- an O vacancy near the interface of amorphous SiO2 on amorphous InGaZnO4 (model 2), 1.3 Å into the amorphous InGaZnO4 from interface 2, total charge +2, reaction: H in the O vacancy + H on a nearby anion → the vacancy + H2: r²SCAN + transition-state theory with a kT/h prefactor (remark: one path at one site in one model; the reactants have a lower arrangement; not checked against measurements) log10 of the zero-point-corrected forward rate per second (at 125 °C) 10.9, log10 of the zero-point-corrected forward rate per second (at 400 °C) 11.9
- a-In-Zn-O (cation ratio In:Zn = 5:1), O atom (bonded to 3 In and 1 Zn at 1.95 to 2.47 Å), pristine, quenched model 1: HSE06 on r²SCAN geometries (remark: such values missed their lab check; a learned potential made the glass) quadrupole coupling C_Q of ¹⁷O -3.31 MHz
- α-germanium, Si substitutional paired with a P substitutional, at the measured lattice, charge +1, atom: Ge with 1 P at 2.43 Å and 3 Ge at 2.46 to 2.47 Å, 2.4 Å from the defect: DFT (r2SCAN) Bader charge of Ge (ground state) 0.15 e, change in the Bader charge of Ge (from the perfect crystal) 0.15 e
- surface reaction MoF6_ads + Si_ads → MoF5_ads + SiF_ads on Si-terminated tetragonal MoSi2(112): harmonic transition-state theory on optB88-vdW//rev-vdW-DF2 (remark: the same calculation in rev-vdW-DF2 missed its lab check on barriers; the surface itself rearranges; a lower path, on which other bonds change too, may exist; only an estimate, as no saddle converged) log10 of the forward rate constant in s⁻¹ (200 °C, per site at unit coverages) -14.5, log10 of the forward rate constant in s⁻¹ (300 °C, per site at unit coverages) -10.0, log10 of the forward rate constant in s⁻¹ (400 °C, per site at unit coverages) -6.8, log10 of the backward rate constant in s⁻¹ (300 °C, per site at unit coverages) -13.1
- an adlayer of atomic P on Al/Rh-terminated RhAl(110), 1.01 nm² cell: r²SCAN+rVV10//rev-vdW-DF2 (remark: not checked against measurements) mean formation energy per adsorbate (1.0 per nm², against PH3(g) and H2(g)) -0.96 eV, mean formation energy per adsorbate (4.0 per nm², against PH3(g) and H2(g)) -0.97 eV, mean formation energy per adsorbate (5.9 per nm², against PH3(g) and H2(g)) -0.87 eV, mean formation energy per adsorbate (7.9 per nm², against PH3(g) and H2(g)) -0.86 eV, mean formation energy per adsorbate (9.9 per nm², against PH3(g) and H2(g)) -0.76 eV, mean formation energy per adsorbate (11.9 per nm², against PH3(g) and H2(g)) -0.72 eV
- CaSi [Cmcm], interstitial O: PBEsol + defect scattering theory (remark: not checked against measurements) residual resistivity in the dilute limit (averaged over directions) 27.7 μΩ cm per at.%
- bare Ru(0001), reaction Ru(EtCp)2 → C14H17Ru* + H* (by C-H scission; Ru(EtCp)2 = bis(ethylcyclopentadienyl)ruthenium) at a full inhibitor layer of benzenethiol (bound by PhSH → C6H5* + S* + ½ H2; 1.9 per nm²), 1.57 nm² cell: r²SCAN+rVV10 (remark: not checked against measurements; the inhibitors move aside, over an unknown barrier) reaction energy (from the separated reactants to the adsorbed products) 0.83 eV
- [Pd(C3H4N2)(H2O)3]2+ (solvent: water), square planar, singlet, ligand bound by 1 ring N, protonated at ring N; ligand, in any protonation state: imidazole: B3LYP-D4/C-PCM with no outer waters bond length from Pd to the ligand's ring N 1.974 Å, shortest bond length from Pd to water 2.051 Å, longest bond length from Pd to water 2.083 Å
- solid Hf(C8H13O3)2(OiPr)2 (C8H13O3 has SMILES CC([O-])=CC(=O)OC(C)(C)C), molecular crystal, space group C2/c, 2 formula units per primitive cell: rev-vdW-DF2 (remark: this method missed its lab check on differences between like compounds; probably too high, as the crystal has no thermal expansion or disorder; a very soft mode may overstate the entropy and pressure) sublimation entropy at 298 K and 1 bar 281 J/(mol K)
- rhombohedral yttrium oxyfluoride [R-3m, rhombohedral], interstitial N: DFT (r2SCAN) (remark: the spin is unsure; a lower state may be missing) unpaired electrons (charge +3) 0.0, unpaired electrons (charge +2) 1, unpaired electrons (charge +1) 0.0, unpaired electrons (charge -1) 0.0, local moment on the N atom (charge +2, in its PAW sphere) 0.42 μB
- the gas-phase dissociative ionization e⁻ + GaCl2Br → GaClBr⁺ + Cl + 2 e⁻: r²SCAN-D4//ωB97X-D3(BJ) (remark: not checked against measurements) thermochemical threshold energy at 0 K 12.13 eV
- clean TiN (100) facet, tricarbonyl(1,3-cyclohexadiene)ruthenium adsorbed on a full inhibitor layer of pyridine (bound by pyridine → C5H4N* + ½ H2; 4.5 per nm²), less one molecule per cell,, simulation cell cross-section 1.78 nm²: r²SCAN+rVV10 (remark: not checked against measurements) molecular adsorption energy (negative if bound) -0.57 eV
- bare W(110) versus amorphous SiO2 with 4.1 OH per nm², initial uptake of MoOCl4 after the inhibitor (dimethylamino)trimethylsilane (100 Pa; a layer with a one-molecule gap in each cell wherever it stays), precursor at 10 Pa: transition-state theory on optB88-vdW//r²SCAN+rVV10 (no better than guessing on published processes) (remark: r2SCAN+rVV10 missed its lab check on sticking probabilities; first steps on ideal surfaces, not a film's selectivity; one patch of a glass that a learned potential made; the slab has a lower form; this approach missed its lab check on selectivity; uptake on W(110) may be too high) log10 of the uptake rate on W(110) over that on SiO2 (250 °C) 6.2
- aqueous conversion of [Al(C5H8NO4)(OH)(H2O)4]⁺ (octahedral, singlet, ligand bound by 1 carboxyl O, protonated at amine N) to [Al(C5H7NO4)(H2O)3]⁺ (octahedral, singlet, ligand bound by 1 amine N and 2 carboxyl O), balanced by liquid water; ligand, in any protonation state: L-glutamate: ωB97M-V/SMD//B3LYP-D4 with no outer waters (remark: not checked against measurements) standard Gibbs energy change at 25 °C -13.8 kJ/mol
- polar orthorhombic ZrO2 (space group 29) with a cation-site Ge fraction of 6.25%, (001) film, -3% biaxial strain, one Zr30Ge2O64 SQS, lowest-barrier unconstrained switching path found, 32 f.u.: DFT (LDA) (remark: not checked against measurements; the path passes a structure below both polar states) switching barrier 6.0 meV per formula unit
- cubic ruthenium aluminide [Pm-3m, cubic], step along [011] on the Al-terminated (100) surface, from the stepped (2 -1 1) surface with 4.2 Å wide terraces, stoichiometric unreconstructed steps one layer high, edge termination most favoured by PBEsol at the middle of the chemical potential range, with 6-coordinate Al as its most undercoordinated atom: RPBE on rescaled PBEsol geometries (remark: the same calculation in r2SCAN+rVV10 missed its lab check) step formation energy per period 1192 meV, step formation energy per length 279.1 meV/Å
- dissociation of adsorbed NH3 into adsorbed NH2 and H on NH-precovered Mo(110) (7.1 NH per nm²), cell cross-section 1.12 nm^2: harmonic transition-state theory on optB88-vdW//rev-vdW-DF2 (remark: the same calculation in rev-vdW-DF2 missed its lab check on clean surfaces' barriers; the layer has a lower arrangement that the search missed; counts from the reactant's rearranged layer; the search may have missed a lower arrangement of the layer) log10 of the backward rate constant in s⁻¹ (300 °C, per site at unit coverages) 0.4
- reaction CHC* → CH* + C* on Si-terminated ZrSi2(021) (axes c < a < b): rev-vdW-DF2 (remark: not checked against measurements) reaction energy (each species adsorbed separately) -0.70 eV
- AlH3/Co(0001): optB88-vdW//rev-vdW-DF2 (remark: the same calculation in rev-vdW-DF2 missed its lab check on binding energies; some starts fell apart, so it may be short-lived) harmonic free energy of adsorption at 10 Pa (200 °C) -1.07 eV, harmonic free energy of adsorption at 10 Pa (300 °C) -0.82 eV, harmonic free energy of adsorption at 10 Pa (400 °C) -0.58 eV
- water-induced Sn–N bond breaking at an oxidized tin nitride surface under aqueous conditions (cluster model: Sn(OH)3-NHSn(OH)3), hydrolysis in pure water, 3 additional explicit water molecules: LC-ωPBE-D3(BJ)/SMD//B3LYP-D4 (remark: this method missed its lab check; includes the metal's uptake of water; the metal may hold too few waters; forms with a further bridge, which can be much lower, were left out) Gibbs energy of the reactant complex relative to the separated reactants (25 °C) -86.1 kJ/mol, Gibbs energy of the transition state relative to the separated reactants (Sn-N breaks, 25 °C) -32.9 kJ/mol, Gibbs energy of the product complex relative to the separated reactants (25 °C) -89.2 kJ/mol
- Ga2O3 (amorphous), O atom (of a hydroxyl; neighbours Ga at 1.90 Å (which has 5 O), Ga at 2.01 Å (6 O); H at 0.969 Å; 0.97 Å from the defect) at interstitial H (charge +1; as a hydroxyl; nearest metals Ga at 2.3 Å, Ga at 2.6 Å, Ga at 2.7 Å, Ga at 2.8 Å and Ga at 2.9 Å), broadening width 1 eV, energies corrected to reproduce the experimental peak in ZnO: r²SCAN with a full core hole (remark: such values missed their lab check; a learned potential made the glass; includes a lasting rearrangement of the glass) onset of the O K-edge absorption (where the cross-section reaches 0.25 Mb) 534.03 eV, centroid of the O K-edge absorption (over 528 to 548 eV) 539.65 eV, peak energy of the O K-edge absorption (1st of 2 peaks) 536.2 eV, peak energy of the O K-edge absorption (2nd of 2 peaks) 541.5 eV
- thermal ALD of Al3Ta on Al-terminated Al3Ta(110) from Ta((CH3)3CN)(N(CH3)2)3, then Al(CH3CH(CH2)CH3)3, doses: 10 Pa for 2 s then 100 Pa for 10 s, with 5 s purges: a mean-field microkinetic model on rev-vdW-DF2 (worse than guessing on published processes) (remark: this model missed its lab check; growth from the precursor alone may be false; the model has no sink for the precursor's carbon, so any that stays limits growth; saturation is unsure, as dense layers rebuild the surface; the cycles deposit an excess of the co-reactant's metal, with solid AlN favoured; the co-reactant alone keeps depositing its own metal) net Al growth per cycle (200 °C) 630 atoms/nm², net Ta growth per cycle (200 °C) 0.00 atoms/nm²
- isolated Ir⁰–Hg⁰ atom pair, pair energy minus the sum of the isolated-atom energies, lowest state found: scalar-relativistic MP2 (remark: not checked against measurements) interaction energy (0.45 Å apart) 8069.1 eV, interaction energy (1 Å apart) 350.8 eV, interaction energy (1.1 Å apart) 222.8 eV
- monoclinic hafnium oxide, B on the Hf site, charge 0, C1 symmetry, local vibrational mode: the 2nd highest of 3: DFT (r2SCAN) (remark: its lab check passed, but had no case like this) isotope shift of the harmonic wavenumber (¹⁰B in place of ¹¹B at the defect's B) 38.2 cm-1